First-principles data

V2CAs MAX phase / r²SCAN0 / spin moment of V 0.00 μB
C40 VSi2 [P6422] / DFT (r2SCAN) / spin moment of V 0.00 μB
KV4O10 [Cmcm] / HSEsol / spin moment of V 0.37 μB
NaV2O5 [Pmmn] / DFT (PBE) / spin moment of V 0.31 μB